Simulation summary

r²SCAN run on Ba2Ru2Ge2N (C2/m) finished: reflectance (450 nm) = 42 %, reflectance (550 nm) = 39 %, reflectance (633 nm) = 42 %, reflectance (650 nm) = 42 %
r²SCAN run on ScPt2Zn3 (P6/mmm) finished: formation energy = -0.72 eV/atom
r²SCAN run on L12 ScPd₃ finished: states at the Fermi level = 0.59 per eV per atom
r²SCAN+U run on HgCrMoF₆ (mercury chromium molybdenum fluoride) (P3̄1c) finished: electrons per atom (filled shells, Hg 5d) = 10, band centre from the valence band top (filled shells, Hg 5d) = -3.48 eV, electrons per atom (filled shells, Cr 3d) = 3.9, band centre from the valence band top (filled shells, Cr 3d) = -3.76 eV, electrons per atom (filled shells, Mo 4d) = 3.8, band centre from the valence band top (filled shells, Mo 4d) = -3.42 eV
r²SCAN run on intermetallic LaMg₅Ni₂ (Immm) finished: electrons per atom (filled shells, La 5d) = 2.6, band centre from the Fermi level (filled shells, La 5d) = -1.72 eV, electrons per atom (filled shells, La 4f) = 0.2, band centre from the Fermi level (filled shells, La 4f) = -1.15 eV, electrons per atom (filled shells, Ni 3d) = 9.1, band centre from the Fermi level (filled shells, Ni 3d) = -1.59 eV
r²SCAN run on intermetallic LaPtAl₆ (P4/mmm) finished: unscreened plasma energy of free electrons = 4.23 eV, least unscreened plasma energy over polarisations = 3.71 eV, lowest plasmon = 14.80 eV, sunlight absorbed by an opaque piece = 41 %, daylight through a 10 nm film = 20 %, width of hyperbolic range = 0.00 eV
r²SCAN run on BaGaSi (barium gallium silicide) (P6̄m2) finished: colour CIELAB (L*) = 70, colour CIELAB (a*) = -5, colour CIELAB (b*) = 6, colour CIELAB (C*) = 8
r²SCAN run on intermetallic Hf₃Pt₁₂Ga (P4/mmm) finished: absorption of a small sphere in water (400 to 700 nm) = 7.9 μm²/μm³, absorption of a small sphere in water (700 to 1350 nm) = 2.1 μm²/μm³